Computed values

compound, symmetry, functional, ΔEf [eV atom⁻¹]
Al2Te2Se, Pm, r2SCAN+rVV10, -0.65